DFT results

the wet-etch step in which aqueous F⁻ breaks the Si-C bond of the SiC or SiCO model cluster Si(CH2SiH3)F2-CH2SiH3 (3 further explicit waters, etchant at 1 mol/L, associative path) was studied in r2SCAN-D4/SMD//B3LYP-D4 (remark: this method missed its lab check; B3LYP-D4 and ωB97M-V disagree, so the saddle may be misplaced), where its Gibbs energy barrier at 25 °C (largest rise from the reactants or any minimum reached first) equals 146.2 kJ/mol and its log10 of the Eyring rate per bond in s⁻¹ (25 °C, 1 mol/L of etchant) equals -12.8.
Within HSE, N on O's site next to interstitial H in beta-Ga2O3 (C2/m) (in its lowest form at each charge) (remark: the pair may not be bound; the supercell may bias an open shell's anisotropy; not checked against measurements) is found to have a lowest principal value of the elastic dipole (positive if it expands the crystal) (charge +3, Fermi level at the valence band top) of -1.2 eV, a middle principal value of the elastic dipole (positive if it expands the crystal) (charge +3, Fermi level at the valence band top) of 13.6 eV and a highest principal value of the elastic dipole (positive if it expands the crystal) (charge +3, Fermi level at the valence band top) of 18.0 eV.
Within HSE06 on r2SCAN+rVV10 geometries, tetragonal (P42/nmc) ZrO2 with Y on 6.25% of the cation sites and compensating vacancies on 1.56% of the O sites (clamped to the polar phase's (111) plane at +3% biaxial strain, in its own lowest orientation, one quasi-random Zr30Y2O63 cell) (remark: not checked against measurements; the tetragonal cell is distorted, and is tetragonal only on average) is found to have a computed band gap (counting any defect levels) of 5.5 eV.
the gas-phase reaction Ga(OtBu)3 → Ga(OH)(OtBu)2 + Me2C=CH2 was studied in transition-state theory on r2SCAN-D4//PBE0-D3(BJ) (remark: not checked against measurements), where its log10 of the high-pressure rate constant in s⁻¹ (200 °C) equals -9.9, its log10 of the high-pressure rate constant in s⁻¹ (300 °C) equals -5.6 and its log10 of the high-pressure rate constant in s⁻¹ (400 °C) equals -2.5.